Calculated properties

crystal, case, theory, remark, result
bare (111) face of copper, "reaction [C2H3O2]* + MoO2Cl2 → Cl* + [C2H3O2]MoO2Cl* at a full inhibitor layer of acetic acid (bound by AcOH → C2H3O2* + ½ H2; 6.7 per nm²), 1.48 nm² cell, gas at 10 Pa", transition-state theory on rev-vdW-DF2//r2SCAN+rVV10, "not checked against measurements; from a constrained structure, not a true saddle; the top may be a constrained point on the way into the layer; with estimated vibrations", "log10 of the surface reaction rate constant relative to the adsorbed state, k in s⁻¹, T = 400 °C 7.7"
non-crystalline Si3N4 with 4.3 surface NH2 and 4.3 surface NH per square nanometer, "reaction [C2H2N3]* + HfCl4 → Cl* + [C2H2N3]HfCl3 at a full inhibitor layer of 1,2,4-triazole (bound by triazole + NH2* → C2H2N3* + NH3; 3.4 per nm²), 1.16 nm² cell, gas at 10 Pa", transition-state theory on HSE06-D3(BJ)//r2SCAN+rVV10, not checked against measurements; its edge-sharing tetrahedra may be unusually reactive; one patch of a glass that a learned potential made; the slab has a lower form; with estimated vibrations, "log10 of the surface reaction rate constant relative to the adsorbed state, k in s⁻¹, T = 250 °C -9.2"
pristine TiN(100), "reaction [C6H6N]* + Ru(tmm)(CO)3 → [C6H6N]Ru(tmm)(CO)2* + CO (Ru(tmm)(CO)3 = tricarbonyl(trimethylenemethane)ruthenium) at a full inhibitor layer of aniline (bound by aniline → C6H6N* + ½ H2; 4.5 per nm²), 1.78 nm² cell, gas at 10 Pa", transition-state theory on rev-vdW-DF2//r2SCAN+rVV10, "not checked against measurements; from a constrained structure, not a true saddle; its electronic state is in doubt; with estimated vibrations", "log10 of the surface reaction rate constant relative to the adsorbed state, k in s⁻¹, T = 250 °C -44.9"
amorphous SiO2 with 4.1 OH/nm², "reaction O-H* + Si(OH)(OtBu)3 → O-Si(OH)(OtBu)2* + tBuOH (Si(OH)(OtBu)3 = tris(tert-butoxy)(hydroxy)silane), 1.45 nm² cell, gas at 10 Pa", transition-state theory on optB88-vdW//r2SCAN+rVV10, r2SCAN+rVV10 missed its lab check on sticking probabilities; one patch of a glass that a learned potential made; the slab has a lower form; with estimated vibrations, "log10 of the surface reaction rate constant relative to the adsorbed state, k in s⁻¹, T = 250 °C -2.9"
amorphous Al2O3 with 7.2 OH per nm², "reaction O-[C3H9Si]* + HfCl4 → O-HfCl3* + [C3H9Si]Cl at a full inhibitor layer of (dimethylamino)trimethylsilane (bound by SiMe3(NMe2) + H* → SiC3H9* + C2H7N; 2.7 per nm²), 1.11 nm² cell, gas at 10 Pa", transition-state theory on optB88-vdW//r2SCAN+rVV10, not checked against measurements; one patch of a glass that a learned potential made; the slab has a lower form; with estimated vibrations, "log10 of the surface reaction rate constant relative to the adsorbed state, k in s⁻¹, T = 250 °C 1.7"
amorphous HfO2 with 6.7 OH per nm², "reaction C3H7Cl2Si* + H2O → C3H8Cl2OSi + H* at a full inhibitor layer of trichloro(propyl)silane (bound by Si(nPr)Cl3 + H* → SiC3H7Cl2* + HCl; 2.5 per nm²), 1.19 nm² cell, gas at 10 Pa", transition-state theory on ωB97M-V//r2SCAN+rVV10, r2SCAN+rVV10 missed its lab check on layers' densities and losses; a higher saddle may lie on the way; a lower path may exist; one patch of a glass that a learned potential made; other bonds change too; with estimated vibrations, "log10 of the surface reaction rate constant relative to the adsorbed state, k in s⁻¹, T = 250 °C -4.1"
bare W(110), "reaction HfCp2Cl2 → Hf(C5H5)2Cl* + Cl* (HfCp2Cl2 = dichlorobis(cyclopentadienyl)hafnium) at a full inhibitor layer of (dimethylamino)trimethylsilane (bound by SiMe3(NMe2) → SiC5H14N* + ½ H2; 2.0 per nm²), 1.48 nm² cell, gas at 10 Pa", transition-state theory on rev-vdW-DF2//r2SCAN+rVV10, "not checked against measurements; its electronic state is in doubt; the inhibitors move aside, over an unknown barrier; with estimated vibrations", "log10 of the surface reaction rate constant relative to the adsorbed state, k in s⁻¹, T = 250 °C 1.3"
bare Ru(0001), "reaction Hf(OtBu)4 → Hf(OtBu)3* + OtBu* (Hf(OtBu)4 = tetrakis(tert-butoxo)hafnium) at a full inhibitor layer of bis(dimethylamino)dimethylsilane (bound by SiMe2(NMe2)2 → SiC6H17N2* + ½ H2; 1.9 per nm²), less one molecule per cell,, 1.57 nm² cell, gas at 10 Pa", transition-state theory on optB88-vdW//r2SCAN+rVV10, not checked against measurements; with estimated vibrations, "log10 of the surface reaction rate constant relative to the adsorbed state, k in s⁻¹, T = 250 °C -16.6"